1. W deposition on an W(110) substrate by thermal ALD with sequential exposures to WOCl4 and then SiH4, doses: 10 Pa for 2 s then 100 Pa for 10 s, with 5 s purges: a mean-field microkinetic model on rev-vdW-DF2 (worse than guessing on published processes) (remark: this model missed its lab check; some by-products' volatility is assumed; by-products leave only because the model's crowding weakens their binding; self-limited growth, with solid WSi2 favoured) net W atom uptake per ALD cycle at 100 °C 0.62 atoms/nm²